Within HSE06-D3(BJ)//r²SCAN+rVV10, the etch step (*O)2SiF2 + HF(g) + iPrOH(g) → (*O)SiF3 + *OH + CH3(CH(CH3)(OH))(g) (HF breaking the Si-O back bond, with iPrOH as the proton's relay; once the site has reacted with 1 HF) on amorphous SiO2 surface with a coverage of 4.1 OH/nm² (site: Si, initial bonds: F 1.57 Å, F 1.58 Å, O 1.60 Å, O 1.61 Å, bond broken: 1.61 Å, cell area: 1.45 nm²) (remark: not checked against measurements; one patch of a glass that a learned potential made; one site of one small amorphous model; the surface is metastable, as it has a lower form) is found to have an energy change on co-adsorbing the two unreacted molecules (negative means bound) of -1.50 eV, a reaction energy from separated reactants to separated products of -0.55 eV, an energy of the adsorbed products relative to the separated reactants of -1.25 eV and an energy required to desorb the volatile reaction product of 0.70 eV. The etch step (*Si)2(*SiH)Si(NH2) + HF(g) + H2O(g) → (*Si)2SiF(NH2) + *SiH2 + H2O(g) (HF breaking the Si-Si dimer bond, with H2O as the proton's relay) on (NH2 + H)/Si(100)-(2×1) (one pair on each dimer, every NH2 on the same side of the row) (lateral cell size: 1.18 nm²) was studied in HSE06-D3(BJ)//r²SCAN+rVV10 (remark: not checked against measurements), where its energy change on co-adsorbing the two unreacted molecules (negative means bound) equals -1.24 eV, its reaction energy from separated reactants to separated products equals -1.38 eV, its energy of the adsorbed products relative to the separated reactants equals -1.76 eV and its energy required to desorb the volatile reaction product equals 0.38 eV.